First-principles data

1. clean m-HfO₂(001), surface Hf atom (bonded to 5 O and H, and to C of the adsorbate; 0.8 Å below the adsorbate-free surface's top heavy atom) beside intact adsorbed GaEt3, at a coverage of 0.95/nm²: HSE06 ΔSCF on r2SCAN+rVV10 geometries (remark: its lab check passed, but had no case like this; the surface is metastable, as it has a lower form; less sure for a transition metal in a compound) ΔE_B(Hf 4f7/2) relative to the substrate line 0.08 eV